vdW-DF run on In₂Al₂N₃P in Pm, neutral vacant N site (VN) (site 1 of 3), 32-atom simulation cell, with respect to the elemental phases (remark: doubtful: it includes the strain energy of another functional's geometry) finished: E_form = 0.83 eV
HSE06+D3(BJ) run on ordered MoS₁.₇₅Te₀.₂₅ in Cm, neutral vacant Mo site (VMo) (site 2 of 4), 24-atom simulation cell, with respect to the elemental phases (remark: doubtful: it includes the strain energy of another functional's geometry) finished: E_form = 6.04 eV